Task: estimate the DFT (r2SCAN) result for Na4OsO5 (I4).
Answer: energy above the convex hull 57 meV per atom, energy of cohesion 4.22 eV/atom, calculated density 4.98 g cm⁻³ and energy of formation including the spin-orbit interaction -1.557 eV/atom

Q: What does DFT (r2SCAN) give for Ta6W5Al (Immm)?
A: The unscreened Drude ħω_p is 4.56 eV, the smallest principal Drude plasma energy ħω_p is 4.22 eV, the lowest volume plasmon energy Ep is 23.10 eV, the quasi-static Q_LSPR (−ε1/ε2) at 633 nm is 0.02, the fraction of incident sunlight absorbed by an opaque specimen is 39 % and the luminous transmittance T_lum for a 10 nm thin film is 19 %.

Task: estimate the DFT (r2SCAN) result for Hf3RhCu2Al3 (P-62m).
Answer: average net Bader charge per Hf atom 1.52 e, average net Bader charge per Rh atom -3.66 e, average net Bader charge per Cu atom -2.36 e and average net Bader charge per Al atom 1.27 e

Task: estimate the DFT (r2SCAN) result for Zr4In5Ga2 (P2/m).
Answer: ε2^inter(3 eV) 18 and ε2^inter(5 eV) 13

Q: What does DFT (r2SCAN) give for BaPd2Ga (P63/mmc)?
A: The ε2^inter(3 eV) is 6.4 and the ε2^inter(5 eV) is 4.6.

Q: What does hybrid DFT (HSE06) give for LiNbRuSn (F-43m)?
A: The calculated minimum direct energy gap is 1.74 eV, the calculated fundamental gap including spin–orbit effects is 0.99 eV and the calculated minimum vertical band gap in the presence of SOC is 1.62 eV.

Task: estimate the DFT (r2SCAN) result for Cu3Au8In2 (Cmmm).
Answer: ρλ product along the least favorable axis 13.8 ×10⁻¹⁶ Ω m²

Task: estimate the DFT (r2SCAN) result for YIr2Ga2 (I4/mmm).
Answer: average volume per atom 18.1 Å³ per atom